Computed values

Task: estimate the PBEsol result for the polar Pca2₁ phase of HfO$_{2}$ with 75 cat.% Zr (stress-free, one quasi-random Zr24Hf8O64 cell, uniform polarization reversal through the tetragonal structure) (remark: the same calculation in r2SCAN+rVV10 missed its lab check; real films switch at far lower fields).
Answer: intrinsic coercive field from the path's steepest slope (forward) 12.4 MV/cm and intrinsic coercive field from the path's steepest slope (backward) 12.4 MV/cm

Task: estimate the scalar-relativistic MP2 result for an isolated neutral Rb–Rb atom pair (lowest electronic state found, classical scattering by the repulsive part of the potential, by centre-of-mass energy) (remark: not checked against measurements).
Answer: momentum-transfer cross section (at 100 eV) 5.42 Å², momentum-transfer cross section (at 300 eV) 3.11 Å², momentum-transfer cross section (at 1000 eV) 1.56 Å² and momentum-transfer cross section (at 3000 eV) 0.814 Å²

Task: estimate the r²SCAN+rVV10 result for monoclinic P21/c ZrO$_{2}$ with 18.8% cation-site Fe doping and 4.69% of O sites vacant for charge compensation (stress-free, one quasi-random Zr26Fe6O61 cell) (remark: an electronic state is unsure).
Answer: mean Born effective charge of Fe 3.64 e, mean Born effective charge of Zr 5.29 e and mean Born effective charge of O -2.61 e

Q: What does r²SCAN-D4//ωB97X-D3(BJ) give for the gas-phase reaction RuCp2 + C6H5OH → Ru(OC6H5)Cp + CpH (second reactant: a molecular model of a phenolic hydroxyl; surface modeled: an oxidised carbon mask, or a resist) (remark: not checked against measurements; the new group bends back onto the metal, which a surface may not allow)?
A: The reaction enthalpy at 298 K is 213.2 kJ/mol.